Simulation summary

an isolated pair of neutral Mn and Sn atoms, lowest electronic state found, head-on collision, by centre-of-mass energy
functional: scalar-relativistic ωB97M-V
remark: not checked against measurements
distance of closest approach (at 1000 eV): 0.612 Å
distance of closest approach (at 3000 eV): 0.4349 Å

isolated neutral Be–I atom pair, lowest-energy electronic solution found, head-on encounter, energy as ECM
functional: scalar-relativistic r2SCAN
remark: not checked against measurements
distance of closest approach (at 1000 eV): 0.3782 Å
distance of closest approach (at 3000 eV): 0.2351 Å

isolated neutral Cu–W atom pair, lowest-energy electronic solution found, head-on encounter, energy as ECM
functional: scalar-relativistic Hartree-Fock
remark: not checked against measurements; lacks spin-orbit coupling, which matters here
distance of closest approach (at 1 eV): 2.196 Å
distance of closest approach (at 3 eV): 1.955 Å
distance of closest approach (at 10 eV): 1.646 Å
distance of closest approach (at 30 eV): 1.358 Å
distance of closest approach (at 100 eV): 1.084 Å

isolated neutral C–Ar atom pair, lowest-energy electronic solution found, head-on encounter, energy as ECM
functional: scalar-relativistic r2SCAN
remark: not checked against measurements
distance of closest approach (at 1000 eV): 0.3133 Å
distance of closest approach (at 3000 eV): 0.1838 Å

isolated neutral F–Pb atom pair, lowest-energy electronic solution found, head-on encounter, energy as ECM
functional: scalar-relativistic CCSD(T)
remark: not checked against measurements; lacks spin-orbit coupling, which matters here
distance of closest approach (at 1 eV): 1.549 Å
distance of closest approach (at 3 eV): 1.499 Å
distance of closest approach (at 10 eV): 1.383 Å
distance of closest approach (at 30 eV): 1.216 Å
distance of closest approach (at 100 eV): 0.978 Å

isolated neutral Sr–W atom pair, lowest-energy electronic solution found, head-on encounter, energy as ECM
functional: scalar-relativistic Hartree-Fock
remark: not checked against measurements
distance of closest approach (at 300 eV): 0.946 Å
distance of closest approach (at 1000 eV): 0.696 Å
distance of closest approach (at 3000 eV): 0.513 Å

isolated neutral N–Ir atom pair, lowest-energy electronic solution found, head-on encounter, energy as ECM
functional: scalar-relativistic r2SCAN
remark: not checked against measurements
distance of closest approach (at 300 eV): 0.666 Å
distance of closest approach (at 1000 eV): 0.4667 Å
distance of closest approach (at 3000 eV): 0.3146 Å

isolated neutral V–Ni atom pair, lowest-energy electronic solution found, head-on encounter, energy as ECM
functional: scalar-relativistic CCSD(T)
remark: not checked against measurements
distance of closest approach (at 3000 eV): 0.3544 Å